First-principles data

According to r²SCAN + SOC, SrFeF6 in P-1, #2 has a magnetic anisotropy constant of 0.83 MJ/m³, a magnetic anisotropy energy of 0.52 meV per magnetic atom, a magnetic anisotropy field of 4.5 T, a magnetic hardness parameter of 2.21 and a bound on the energy product of 43 kJ/m³.
At the r²SCAN + SOC level, CoNi2 in C2/c, #15 shows a magnetic anisotropy constant of 0.015 MJ/m³ and a magnetic anisotropy energy of 0.0010 meV per magnetic atom.
According to r²SCAN + SOC, GdVO4 in I41/amd has a magnetic anisotropy constant of 0.24 MJ/m³ and a magnetic anisotropy energy of 0.13 meV per magnetic atom.
According to r²SCAN + SOC, FrCrV2O7 in P2/c has a magnetic anisotropy constant of 0.027 MJ/m³ and a magnetic anisotropy energy of 0.025 meV per magnetic atom.
At the r²SCAN + SOC level, Ni8Zn2In in C2/m, #12 shows a magnetic anisotropy constant of 0.032 MJ/m³ and a magnetic anisotropy energy of 0.0032 meV per magnetic atom.
According to r²SCAN + SOC, Cr5Mn6Al in Cmmm, #65 has a magnetic anisotropy constant of 0.038 MJ/m³, a magnetic anisotropy energy of 0.0037 meV per magnetic atom, a magnetic anisotropy field of 0.19 T, a magnetic hardness parameter of 0.44 and a bound on the energy product of 47 kJ/m³.
According to r²SCAN + SOC, TiVGeC in P63mc has a magnetic anisotropy constant of 0.038 MJ/m³ and a magnetic anisotropy energy of 0.012 meV per magnetic atom.
At the r²SCAN + SOC level, MnNb4S8 in P6_3/mmc, #194 shows a magnetic anisotropy constant of -0.39 MJ/m³ and a magnetic anisotropy energy of -0.59 meV per magnetic atom.
According to r²SCAN + SOC, TiCoIrAl in F-43m, #216 has a magnetic anisotropy constant of 1.06 MJ/m³ and a magnetic anisotropy energy of 0.36 meV per magnetic atom.
According to r²SCAN + SOC, Ti2Mn2RuIrSi2 in P-4m2 has a magnetic anisotropy constant of -0.23 MJ/m³ and a magnetic anisotropy energy of -0.071 meV per magnetic atom.
When Co0.5Ni0.5 (alloy, Fm-3m) is measured, the magnetic anisotropy constant is -0.0108 MJ/m³ (293 K, K1; composition in %). At the r²SCAN + SOC level, CoNi in P-3m1, #164 shows a magnetic anisotropy constant of -0.23 MJ/m³ and a magnetic anisotropy energy of -0.015 meV per magnetic atom.
According to r²SCAN + SOC, Ba4GdSbO8 in Cmmm, #65 has a magnetic anisotropy constant of 0.0003 MJ/m³ and a magnetic anisotropy energy of 0.0004 meV per magnetic atom.